Simulation summary

| Compound | Space group | System | Theory | Remark | Result |
|---|---|---|---|---|---|
| Hf3SSe4Te | #156 | uniaxial strain ε = -0.5% along [11-20] | vdW-DF3-opt1 | - | calculated electronic band gap 0.0 eV |
| Ca2AuGa3 | Cm | -0.8% uniaxial strain along [001] | MACE-MPA-0 (machine-learned potential) | without LO-TO splitting | ω_max(Γ) 174 1/cm |